At the DFT-r2SCAN level, BaCa7 (Fm-3m) shows a total magnetic moment per atom of 0.00 μB per atom.